compound; symmetry; system; functional; remark; result
ordered Ga0.25Al0.75P0.5Sb0.5; R3m; +3.6% shear deformation between [11-20] and [1-100]; r²SCAN; without LO-TO splitting; highest-frequency Γ mode without LO–TO splitting 435 cm^-1
Eu2Mg4AgAu; Amm2; -; PBEsol+U; -; "density of states N(E) averaged over approximately E_F ± 0.4 eV 0.533 states/eV per atom; spin polarization around the Fermi energy 4.54 %; max. atomic spin moment m_s 6.770 μB"